{"compound": "M-phase (P21/c) Hf₀.₅Zr₀.₅O₂ (010) film with 6 layers of metal ions and vacuum on both sides", "system": "Hf and Zr ordered on alternate planes, bare slab biaxially strained by +3%", "method": "r2SCAN on r2SCAN+rVV10 geometries", "remark": "not checked against measurements", "unsigned vacuum potential jump ΔV_vac between opposite faces [eV]": 0.01}